Computed values

Calculations on the (110) surface of KSrRhH6 in F-43m (5.4 Å film) with r2SCAN+D3(BJ)-ATM yield a computed smallest direct gap of 3.798 eV.

With HSEsol, we obtain for a (11-20) film of Ca2SF2 (slab thickness of about 10 Å, indexed in the ordered cell, Ca atoms nearest the surface replaced with Pb) a computed smallest direct gap of 3.211 eV.